DFT results

Calculations on Hf2ScCsO6 (space group Amm2) with LAK yield a computed band gap of 4.1 eV. With PBEsol, we obtain for Ba3BPO3 (space group P63/mmc) (+1% biaxial strain in the (0001) plane) a computed band gap of 1.2 eV. With HSE06, we obtain for Mg2AsF (space group R-3m) (at 10 GPa) a computed band gap of 1.8 eV. Calculations on Sr3P4 (space group Fdd2) with HSE06@PBE yield a computed band gap of 1.5 eV.